Computed values

Crystal & Symmetry & System & Theory & Remark & Result \\
\hline
C3 Nb1 Ti2 & No. 62 & P as a dilute alloying solute & PBEsol & - & heat of solution of P on C's site 0.33 eV; heat of solution of P on C's site at saturation 1.78 eV; change of volume by one atom of P on C's site 9.3 Å³ \\
Ca2Fe2O5 & Ima2 & - & HSE06 (on a learned potential's structures, which DFT didn't relax again where its forces were small, with any size correction from that potential's own relaxations, and in HSE06's lattice) & - & migration barrier for interstitial Cu along the easiest path, by HSE06 0.369 eV \\
Na1 S4 Zr2 & No. 166 & - & r2SCAN & - & volume 21.5 Å³/atom \\
Hg2TeS & R3m & - & r2SCAN+rVV10 & - & shear modulus 9 GPa; Young's modulus 24 GPa \\
(01-12) Al2 N3 Ti5 surface & No. 166 & - & RPBE & - & adsorption energy of N by RPBE -1.59 eV \\
(110) Ca3 O12 Ra1 Ti4 surface & No. 107 & - & band alignment in G0W0 (on r2SCAN's bands) & from the mean of two unlike faces; the crystal distorts in a learned potential & ionisation energy by G0W0 7.33 eV; electron affinity by G0W0 3.14 eV \\
(100) Mg7 O32 Pb1 Sc16 surface & No. 215 & - & r2SCAN & may be polar & surface energy 1.74 J/m2 \\
bismuth oxysulfide & No. 58 & P_Bi & a hydrogen-like model (on r2SCAN's band mass) & a hydrogen-like estimate & defect's donor level, below the conduction-band bottom 0.00 eV \\
GdYAl & Pnma & - & r2SCAN & the magnetic order is undecided & largest atomic moment 7.45 μB; magnetisation 1.15 T; size of the spin polarisation at Fermi level 58 %; lead of parallel spins over the best other order 2 meV per magnetic atom \\
(110) ordered inverse spinel manganese orthotitanate surface & - & - & r2SCAN+U & may be polar & surface energy 1.32 J/m2 \\
Bi3AsTe6 & P21/m & - & r2SCAN+rVV10 & - & energy of formation -0.14 eV/atom \\
ditantalum nitride & No. 162 & Lu as a dilute alloying solute & r2SCAN & - & heat of solution of Lu on Ta's site -0.53 eV; heat of solution of Lu on Ta's site at saturation 0.90 eV; change of volume by one atom of Lu on Ta's site 4.3 Å³ \\